Simulation summary

When surface decomposition of AlH(CH3)2F* to AlH(CH3)2* + F* on the Al termination of Al3Ta(110) is calculated with RPBE//rev-vdW-DF2 (remark: this method puts whole depositions too far uphill), the reaction energy (each species adsorbed separately) is 0.41 eV.
We ran r2SCAN meta-GGA on S in an interstitial position (S_i) in polar orthorhombic HfO2 in Pca21, orthorhombic (in the energetically most favorable arrangement on its migration route) (remark: a rival form or path lies close; not checked against measurements) and found that its relaxation volume (charge +2, Fermi level at the valence band top) is 14.4 Å³ and its relaxation volume (charge +2, Fermi level at the conduction band bottom) is 17.9 Å³.
When an In atom (bonded to 5 O; 3.35 Å from the defect) at interstitial H (charge -1; as a hydroxyl; nearest metals In at 2.3 Å, Zn at 2.4 Å, In at 2.6 Å, In at 2.7 Å and In at 3.4 Å) in amorphous mixed oxide of indium, gallium and zinc in the atomic proportions 4:1:1 is calculated with r2SCAN meta-GGA (remark: not checked against measurements; a learned potential made the glass; it may ionize in a larger cell; metals trap two of the electrons, and in HSE06 such forms are almost never as stable as charge +1; includes a lasting rearrangement of the glass; without the cell's charged background, about 0.2 eV higher per unit of positive charge; with the core hole its sign may differ), the initial-state In 1s binding-energy shift (relative to its element's mean in the defect-free film) is 0.23 eV and the initial-state In 1s binding-energy shift (relative to the same atom without the defect) is 0.01 eV.
We ran rev-vdW-DF2//r2SCAN+rVV10 on pyridine adsorbed on Si(110), with one H on each top Si atom (coverage 0.80 per nm², intact) (remark: not checked against measurements) and found that its adsorption energy (negative if bound) is -0.35 eV.
When the aqueous oxidation of the Si-H bond of Si(OSiH3)3-H (a cluster model of silicon's native oxide) by H2O2 (3 further explicit waters, etchant at 1 mol/L, multistep oxidation) is calculated with ωB97M-V/C-PCM//B3LYP-D4 (remark: this method missed its lab check; the change with temperature is unreliable), the log10 of the Eyring rate per bond in s⁻¹ (80 °C, 1 mol/L of etchant) is -8.7.
We ran rev-vdW-DF2 with spin-orbit coupling on a 4-layer stack of H-MoTe2 in AbA BcB AbA BaB stacking (stacking listed bottom to top, anions in uppercase) (remark: not checked against measurements) and found that its calculated band gap is 0.78 eV.
We ran B3LYP-D4/C-PCM with no outer waters on the MoO(O2)3²⁻ ion in water solution (roughly pentagonal bipyramidal, singlet, ligand bound by 6 O; ligand, in any protonation state: peroxide) and found that its shortest bond length from Mo to the ligand's O is 1.942 Å, its longest bond length from Mo to the ligand's O is 2.027 Å and its bond length from Mo to oxo is 1.718 Å.
We ran RPBE//r2SCAN+rVV10 on the etch step *PtF3 + *F → PtF4(g) (the Pt is an adatom, and takes F from the terrace) on Pt(111) with 3.7×10¹⁴ F/cm² on its terrace (periodic surface cell, 1.07 nm² in area) (remark: not checked against measurements; its electronic state is in doubt; the open-shell product is less sure) and found that its overall barrier (largest rise from any state to a later one, desorption included) is 0.63 eV.